Formula  Space group  Functional  Bulk modulus [GPa]
AuAl  P4/nmm  r2SCAN  112
LiNaGe2N2  P6_3/mmc  r2SCAN+rVV10  86